DFT results

Crystal, Space group, Theory, Curie Weiss temperature [K]
BaMnPF, "P4/nmm, #129", DFT (r2SCAN), -2620
Cs2CaMnI6, P-3m1, r²SCAN+U+rVV10, -9.0
FeSe3O9, Cc, r²SCAN+U, -3.5
CaMn2Cl6, "C2/m, #12", r²SCAN+U+rVV10, 14
Na3MgCo2O6, C2, r²SCAN+U, -36
C4H4BrCuO4PS, "P21/c, #14", r²SCAN+rVV10, -0.22
FrNaFe2Cl8, "C2/m, #12", r²SCAN+U+rVV10, -6.5
AgFeCr2O8, "P-3m1, #164", r²SCAN+U, 5.6